DFT results

bare W(110) surface, reaction Hf(NMe2)4 → Hf(NMe2)3* + NMe2* (Hf(NMe2)4 = tetrakis(dimethylamido)hafnium) at a full inhibitor layer of pinacolborane (bound by HBpin → BC6H12O2* + ½ H2; 2.7 per nm²), surface cell area 1.48 nm², p = 10 Pa / transition-state theory on rev-vdW-DF2//r²SCAN+rVV10 (remark: not checked against measurements; from a constrained structure, not a true saddle; the inhibitors move aside, over an unknown barrier; with estimated vibrations) / log10 of the surface reaction rate constant relative to the adsorbed state, k in s⁻¹, T = 250 °C: -39.0
a-SiO2 with a surface OH coverage of 4.1 per nm², reaction O-H* + Mo(MeCp)(CO)2(NO) → O-Mo(CO)2(NO)* + MeCpH (Mo(MeCp)(CO)2(NO) = dicarbonyl(methylcyclopentadienyl)(nitrosyl)molybdenum) at a full inhibitor layer of (dimethylamino)trimethylsilane (bound by SiMe3(NMe2) + H* → SiC3H9* + C2H7N; 2.8 per nm²), simulation cell cross-section 1.45 nm² / r²SCAN+rVV10 (remark: not checked against measurements; one patch of a glass that a learned potential made; the slab has a lower form) / adsorbed-product state energy with respect to the isolated reactants: 1.27 eV / E(separated products) − E(separated reactants): 1.11 eV
bare Ru(0001) surface, reaction Hf(NMe2)4 → Hf(NMe2)3* + NMe2* (Hf(NMe2)4 = tetrakis(dimethylamido)hafnium) at a full inhibitor layer of 1-hexene (bound by BuCHCH2 → C6H11* + ½ H2; 4.4 per nm²), simulation cell cross-section 1.57 nm² / optB88-vdW//r²SCAN+rVV10 (remark: not checked against measurements; from a constrained structure, not a true saddle) / transition-state energy relative to the separated reactants: 3.57 eV / activation energy Ea referenced to the adsorbed state: 4.53 eV / inhibitor-induced shift in transition-state energy (inhibited minus uninhibited surface, each at its best site): 6.14 eV
F-terminated amorphous HfO2 (6.7 F nm⁻²), reaction F* + Hf(MeCp)2Me(OMe) → OMe* + Hf(MeCp)2MeF (Hf(MeCp)2Me(OMe) = methoxo(methyl)bis(methylcyclopentadienyl)hafnium), simulation cell cross-section 1.19 nm² / rev-vdW-DF2//r²SCAN+rVV10 (remark: r2SCAN+rVV10 missed its lab check on barriers; one patch of a glass that a learned potential made; the saddle may be that of another motion; the slab has a lower form) / activation energy Ea referenced to the adsorbed state: 0.78 eV / transition-state energy relative to the separated reactants: -0.80 eV
bare Cu(111), (tert-butylimido)tris(dimethylamido)tantalum adsorbed on a full inhibitor layer of aniline (bound by aniline → C6H6N* + ½ H2; 5.4 per nm²), less one molecule per cell,, 1.48 nm² cell / optB88-vdW//r²SCAN+rVV10 (remark: not checked against measurements) / energy change on adsorption of the intact molecule (negative if bound): -0.92 eV
bare Mo(110), reaction Ta(NtBu)(NMe2)3 → Ta(NtBu)(NMe2)2* + NMe2* (Ta(NtBu)(NMe2)3 = (tert-butylimido)tris(dimethylamido)tantalum) at a full inhibitor layer of aniline (bound by aniline → C6H6N* + ½ H2; 2.6 per nm²), 1.54 nm² cell, gas at 10 Pa / transition-state theory on r²SCAN+rVV10 (remark: not checked against measurements; from a constrained structure, not a true saddle; the final products' energy is unknown; with estimated vibrations) / log10 of the net turnover frequency in s⁻¹ at 150 °C, neglecting competing reactions: -39.0 / log10 of the net turnover frequency in s⁻¹ at 250 °C, neglecting competing reactions: -32.8 / log10 of the net turnover frequency in s⁻¹ at 350 °C, neglecting competing reactions: -28.5
pristine TiN(100), reaction Mo(CO)6 → Mo(CO)5* + CO* at a full inhibitor layer of pyridine (bound by pyridine → C5H4N* + ½ H2; 4.5 per nm²), less one molecule per cell,, surface cell area 1.78 nm², p = 10 Pa / transition-state theory on r²SCAN+rVV10 (remark: not checked against measurements; with estimated vibrations) / log10 of the reverse rate constant in s⁻¹ at 250 °C: 5.8
surface product of Mo(NMe2)4 + O-H* → O-Mo(NMe2)3* + NHMe2 on a-TiO2 with 4.1 OH sites per square nanometer, reaction Mo(NMe2)3* + H2 → MoH(NMe2)2* + HNMe2, surface cell area 1.46 nm², p = 10 Pa / transition-state theory on rev-vdW-DF2//r²SCAN+rVV10 (remark: not checked against measurements; a lower path may exist; its electronic state is in doubt; one patch of a glass that a learned potential made; the precursor's own reaction is doubtful; the product can fall back, so it assumes a further step that takes 1 s) / log10 of the net turnover frequency in s⁻¹ at 150 °C, neglecting competing reactions: -12.3 / log10 of the net turnover frequency in s⁻¹ at 250 °C, neglecting competing reactions: -8.7 / log10 of the net turnover frequency in s⁻¹ at 350 °C, neglecting competing reactions: -6.3 / log10 of the net turnover frequency in s⁻¹ at 450 °C, neglecting competing reactions: -4.5
amorphous WO3 with 4.1 OH per nm² (a model of tungsten's native oxide), carrying the product of O-H* + MoCp2H2 → O-MoH2(C5H5)* + CpH, reaction MoH2(C5H5)* + H2 → MoH3(C5H5)* + H* (with that H on an atom that held the fragment), simulation cell cross-section 1.46 nm² / rev-vdW-DF2//r²SCAN+rVV10 (remark: not checked against measurements; its electronic state is in doubt; one patch of a glass that a learned potential made) / reaction energy before product desorption, relative to the separated reactants, with the surface annealed: -0.21 eV
bare Co(0001) surface, reaction [C4H9S]* + CoCp2 → C5H5* + [C4H9S]Co(C5H5) (CoCp2 = bis(cyclopentadienyl)cobalt) at a full inhibitor layer of butanethiol (bound by BuSH → C4H9S* + ½ H2; 6.1 per nm²), simulation cell cross-section 1.47 nm² / rev-vdW-DF2//r²SCAN+rVV10 (remark: not checked against measurements; a structure isn't fully relaxed; an inhibitor lifts off the surface, over an unknown barrier; from a constrained structure, not a true saddle; its electronic state is in doubt) / activation energy Ea referenced to the adsorbed state: 4.74 eV
bare Rh(111), reaction Ru(EtCp)2 → C14H17Ru* + H* (by C-H scission; Ru(EtCp)2 = bis(ethylcyclopentadienyl)ruthenium) at a full inhibitor layer of aniline (bound by aniline → C6H6N* + ½ H2; 3.0 per nm²), 0.99 nm² cell, gas at 10 Pa / transition-state theory on optB88-vdW//r²SCAN+rVV10 (remark: not checked against measurements; its electronic state is in doubt; r2SCAN+rVV10's magnetism here may be an artefact; with estimated vibrations) / log10 of the reverse rate constant in s⁻¹ at 250 °C: 11.2 / log10 of the reactive uptake coefficient at 250 °C: -8.9
disordered RuO2 layer on Ru(0001), with 3.8 OH per nm² (a model of ruthenium's native oxide), reaction C4H9S* → C4H8 + S* + H* at a full inhibitor layer of butanethiol (bound by BuSH + OH* → C4H9S* + H2O; 3.8 per nm²), 1.57 nm² cell / transition-state theory on r²SCAN+rVV10 (remark: this method missed its lab check on layers' densities and losses; its electronic state is in doubt; one patch of a glass that a learned potential made) / Arrhenius activation energy for the forward reaction (250 °C): 1.45 eV / log10 A_fwd (pre-exponential in s⁻¹, T = 250 °C): 13.3 / log10 of the forward reaction rate constant in s⁻¹, T = 250 °C: -0.7 / log10 of the reverse rate constant in s⁻¹ at 250 °C: 6.7
amorphous Al2O3 with 7.2 OH per nm², WCl5 adsorbed on a full inhibitor layer of acetylacetone (enol) (bound by Hacac + OH* → C5H7O2* + H2O; 3.6 per nm²), less one molecule per cell,, 1.11 nm² cell / transition-state theory on HSE06-D3(BJ)//r²SCAN+rVV10 (remark: not checked against measurements; one patch of a glass that a learned potential made; the slab has a lower form; with estimated vibrations) / Arrhenius E_des for intact molecular desorption at 400 °C: 1.31 eV / log10(k_des/s⁻¹) for molecular desorption at 250 °C: 5.1 / log10(k_des/s⁻¹) for molecular desorption at 400 °C: 8.0 / log10(k_des/s⁻¹) for molecular desorption at 550 °C: 9.8
(0001) facet of hexagonal La2O3 bearing 10.0 hydroxyl (OH) groups per square nanometer, MoO2Cl2 adsorbed, simulation cell cross-section 1.20 nm² / transition-state theory on ωB97M-V//r²SCAN+rVV10 (remark: not checked against measurements; includes a surface proton's move; the slab has a lower form; the surface has many forms, and lower ones may exist) / Arrhenius E_des for intact molecular desorption at 250 °C: 2.97 eV / log10(k_des/s⁻¹) for molecular desorption at 150 °C: -16.5 / log10(k_des/s⁻¹) for molecular desorption at 250 °C: -9.7 / log10(k_des/s⁻¹) for molecular desorption at 350 °C: -5.1 / log10(k_des/s⁻¹) for molecular desorption at 450 °C: -1.8
bare cubic TaN(100), distorted, reaction [C4H9O3P]H* + MoCl5 → [C4H9O3P]MoCl4* + HCl at a full inhibitor layer of butylphosphonic acid (bound by BuPO3H2 → PC4H10O3* + ½ H2; 5.2 per nm²), simulation cell cross-section 1.54 nm² / optB88-vdW//r²SCAN+rVV10 (remark: not checked against measurements; its electronic state is in doubt; the adsorbed precursor is ionized, so this holds only at about one per cell; the ideal slab's distortion is peculiar to this cell) / activation energy Ea referenced to the adsorbed state: 2.93 eV
a-MoO3 with 4.1 OH/nm² (Mo native oxide model), reaction Ru(EtCp)(dmpd) → RuC14H20* (in which its Ru-C bond parts; Ru(EtCp)(dmpd) = (2,4-dimethylpentadienyl)(ethylcyclopentadienyl)ruthenium), surface cell area 1.46 nm², p = 10 Pa / transition-state theory on HSE06-D3(BJ)//r²SCAN+rVV10 (remark: r2SCAN+rVV10 missed its lab check on sticking probabilities; a spin crossing wasn't calculated; an approximate top, which may be no true saddle; its electronic state is in doubt; one patch of a glass that a learned potential made; the path was followed in a higher electronic state; with estimated vibrations) / log10 of the reverse rate constant in s⁻¹ at 250 °C: 3.0
β-Si3N4(0001) with 6.0 OH and 6.0 NH per nm², carrying the product of Mo(cht)(CO)3 → Mo(cht)(CO)2* + CO, reaction Mo(cht)(CO)2* + H2 → Mo(cht)(CO)(H2)* + CO, surface cell area 1.50 nm², p = 10 Pa / transition-state theory on HSE06-D3(BJ)//r²SCAN+rVV10 (remark: not checked against measurements; a lower path may exist; the precursor's own reaction is doubtful; the slab has a lower form) / log10 of the net turnover frequency in s⁻¹ at 150 °C, neglecting competing reactions: -15.7 / log10 of the net turnover frequency in s⁻¹ at 250 °C, neglecting competing reactions: -12.1 / log10 of the net turnover frequency in s⁻¹ at 350 °C, neglecting competing reactions: -9.7 / log10 of the net turnover frequency in s⁻¹ at 450 °C, neglecting competing reactions: -8.0
bare Pt(111) surface, reaction [C4H7O]* + Hf(NMe2)4 → NMe2* + [C4H7O]Hf(NMe2)3* (Hf(NMe2)4 = tetrakis(dimethylamido)hafnium) at a full inhibitor layer of butanal (bound by butanal → C4H7O* + ½ H2; 5.4 per nm²), less one molecule per cell,, surface cell area 1.67 nm², p = 10 Pa / transition-state theory on optB88-vdW//r²SCAN+rVV10 (remark: not checked against measurements; from a constrained structure, not a true saddle; the reference layer relaxed to a lower form; with estimated vibrations) / log10 of the surface reaction rate constant relative to the adsorbed state, k in s⁻¹, T = 250 °C: -6.3
Si(100)-(2×1), with one H on each dimer atom, carrying the product of Si-H* + Ru(cymene)(chd) → Si-Ru(cymene)(chd·H)*, H2 adsorbed, 1.18 nm² cell / transition-state theory on r²SCAN+rVV10 (remark: not checked against measurements; the precursor's own reaction is doubtful) / log10 of the attempt frequency for molecular desorption in s⁻¹ at 250 °C: 11.9 / log10(k_des/s⁻¹) for molecular desorption at 150 °C: 12.2 / log10(k_des/s⁻¹) for molecular desorption at 250 °C: 12.2 / log10(k_des/s⁻¹) for molecular desorption at 350 °C: 12.1 / log10(k_des/s⁻¹) for molecular desorption at 450 °C: 12.1